First-principles data

Calculations on Co2FeNi3 [P2/m, monoclinic] (+1% biaxial strain parallel to (001)) with DFT-LDA yield an a-axis lattice constant of 4.294 Å, a unit-cell parameter b of 2.433 Å, a c of 5.919 Å, a ρ_calc of 9.396 g/cc, an average distance from each atom to its closest neighbor of 2.400 Å and a shortest Co–neighbor distance in the first coordination shell of 2.400 Å.